compound	space group	system	method	result
AgAuBaCuPt2	Pma2	2/2 superlattice	r2SCAN	density of states within about 0.4 eV of the Fermi energy 0.332 states/eV per atom
Ga2O8PV	P-4	2/2 superlattice	MS0	computed band gap 4.01 eV
Au2Li2Ni	P4/mmm	1/1 superlattice	PBEsol	crystal density 11.26 g/cm3; ⟨dNN⟩ 2.634 Å; lattice parameter along the a axis 2.752 Å; unit-cell parameter c 18.18 Å; avg. distance from Au to its 12 NNs 2.717 Å; avg. distance from Li to its 12 NNs 2.696 Å
TaAsP	Cm	-	r²SCAN+SOC	V/N 17.0 Å³/atom